Simulation summary

Task: estimate the Tersoff (force field) result for trigonal Ge₂Si (P3m1, no. 156) (under biaxial strain of +4.5% in the (0001) plane).
Answer: strain energy 49.05 meV atom⁻¹ and average in-plane normal stress (+ tensile, − compressive) 7.448 GPa

Task: estimate the r²SCAN+rVV10 result for hexagonal ordered W₀.₅Mo₀.₅SeTe (P-6m2, no. 187) (under biaxial strain of -1.2% in the (0001) plane) (remark: doubtful: it includes the strain energy of another functional's geometry).
Answer: strain energy 12.52 meV atom⁻¹

Q: What does PBE give for tetragonal NaLuO₂ (I4₁/amd, no. 141) (under biaxial strain of +1.5% in the (001) plane)?
A: The strain energy is 4.387 meV atom⁻¹ and the average in-plane normal stress (+ tensile, − compressive) is 3.692 GPa.

Q: What does r2SCAN give for tetragonal BaPbSn₂O₆ (P4/mmm, no. 123) (+0.5% strain applied along the [001] axis)?
A: The strain energy is 0.219 meV atom⁻¹ and the uniaxial stress σ (positive in tension) is 1.243 GPa.

Task: estimate the PBEsol result for tetragonal CSi₅N₈ (I-4, no. 82) (-1.5% strain applied along the [001] axis).
Answer: strain energy 1.837 meV atom⁻¹ and uniaxial stress σ (positive in tension) -4.324 GPa

Task: estimate the PET-MAD-S 1.6 (machine-learned potential) result for hcp Ti (under biaxial strain of +0.8% in the (0001) plane).
Answer: strain energy 1.425 meV atom⁻¹ and average in-plane normal stress (+ tensile, − compressive) 1.633 GPa

Task: estimate the PET-MAD-S 1.6 (machine-learned potential) result for rhombohedral BaB₂ZrO₆ (R-3, no. 148) (under biaxial strain of +1% in the (0001) plane).
Answer: strain energy 1.672 meV atom⁻¹ and average in-plane normal stress (+ tensile, − compressive) 2.046 GPa

Q: What does AM05 give for trigonal LuYO₃ (P3m1, no. 156) (under uniaxial strain of +1% in the [11-20] direction, other dimensions fixed)?
A: The strain energy is 0.880 meV atom⁻¹ and the uniaxial stress σ (positive in tension) is 2.605 GPa.

Task: estimate the MACE-MPA-0 (machine-learned potential) result for tetragonal MgGd₂Ge₂ (P4/mbm, no. 127) (+1.5% strain applied along the [001] axis).
Answer: strain energy 1.921 meV atom⁻¹ and uniaxial stress σ (positive in tension) 1.777 GPa

Q: What does CHGNet 0.3.0 (machine-learned potential) give for MnCoB2 (Pmn21) (-2.4% uniaxial strain along [001])?
A: The strain energy is 1.815 meV atom⁻¹ and the uniaxial stress σ (positive in tension) is -3.367 GPa.

Q: What does PET-MAD-S 1.6+D3(BJ) (machine-learned potential) give for monoclinic ordered MoS₀.₇₅Se₀.₇₅Te₀.₅ (Pm, no. 6) (under biaxial strain of -1% in the (001) plane)?
A: The strain energy is 2.310 meV atom⁻¹ and the average in-plane normal stress (+ tensile, − compressive) is -1.839 GPa.

Task: estimate the rigid-ion Morse (force field) result for orthorhombic ordered Sn₀.₅Ge₀.₂₅Si₀.₂₅O₂ (Cmmm, no. 65) (-3% strain applied along the [010] axis).
Answer: strain energy 15.12 meV atom⁻¹ and uniaxial stress σ (positive in tension) -16.25 GPa

Task: estimate the PBEsol result for orthorhombic Pb₂SnS₂Se (Imm2, no. 44) (under biaxial strain of -1.5% in the (001) plane).
Answer: strain energy 4.210 meV atom⁻¹ and average in-plane normal stress (+ tensile, − compressive) -1.720 GPa

Task: estimate the PET-MAD-S 1.6 (machine-learned potential) result for Mg7Li (P-6m2) (-1% biaxial strain in the (0001) plane).
Answer: strain energy 1.256 meV atom⁻¹ and average in-plane normal stress (+ tensile, − compressive) -0.915 GPa

Q: What does GFN1-xTB (tight binding) give for monoclinic ordered W₀.₂₅Mo₀.₇₅S₁.₂₅Se₀.₇₅ (Pm, no. 6) (+3% strain applied along the [010] axis) (remark: doubtful: it relaxed to a cell whose proportions differ from the given one's by over 8%)?
A: The strain energy is 6.879 meV atom⁻¹ and the uniaxial stress σ (positive in tension) is 3.897 GPa.

Q: What does PET-OMat-S+D3(BJ) (machine-learned potential) give for gamma-GaSe (R3m) (+3% biaxial strain in the (0001) plane, other dimensions held)?
A: The strain energy is 14.89 meV atom⁻¹ and the average in-plane normal stress (+ tensile, − compressive) is 3.057 GPa.

Q: What does PBEsol give for tetragonal ordered Sn₀.₂₅Si₀.₇₅ (P-4m2, no. 115) (under biaxial strain of +2% in the (110) plane)?
A: The strain energy is 7.069 meV atom⁻¹ and the average in-plane normal stress (+ tensile, − compressive) is 2.350 GPa.

Q: What does GFN1-xTB (tight binding) give for orthorhombic ordered Zr₀.₂₅Ti₀.₇₅N (Cmmm, no. 65) (under biaxial strain of -0.8% in the (001) plane)?
A: The strain energy is 1.465 meV atom⁻¹ and the average in-plane normal stress (+ tensile, − compressive) is -3.561 GPa.

Q: What does PBE give for trigonal ordered Sn₀.₁₂₅Si₀.₈₇₅C (P3m1, no. 156) (under biaxial strain of -0.8% in the (0001) plane)?
A: The strain energy is 2.457 meV atom⁻¹ and the average in-plane normal stress (+ tensile, − compressive) is -4.351 GPa.

Task: estimate the PBE result for hexagonal BaBPF₁₀ (P-62m, no. 189) ((0001) in-plane biaxial strain of +1.5%, no out-of-plane cell relaxation).
Answer: strain energy 0.975 meV atom⁻¹ and average in-plane normal stress (+ tensile, − compressive) 0.953 GPa

Task: estimate the MEAM (force field) result for hcp Co (P63/mmc) (-4.5% biaxial strain in the (0001) plane, other dimensions held).
Answer: strain energy 74.41 meV atom⁻¹ and average in-plane normal stress (+ tensile, − compressive) -26.94 GPa

Task: estimate the Tersoff (force field) result for trigonal ordered Ge₀.₇₅Si₀.₂₅ (P-3m1, no. 164) (under biaxial strain of -1% in the (11-20) plane).
Answer: strain energy 2.538 meV atom⁻¹ and average in-plane normal stress (+ tensile, − compressive) -1.883 GPa

Q: What does PET-MAD-S 1.6+D3(BJ) (machine-learned potential) give for tetragonal BiAsO₄ (I4₁/a, no. 88) (under biaxial strain of +2% in the (001) plane)?
A: The strain energy is 7.765 meV atom⁻¹ and the average in-plane normal stress (+ tensile, − compressive) is 4.892 GPa.

Task: estimate the EAM (force field) result for Ag2Cu2Al (Immm) (-1.2% biaxial strain in the (100) plane).
Answer: strain energy 2.472 meV atom⁻¹ and average in-plane normal stress (+ tensile, − compressive) -2.164 GPa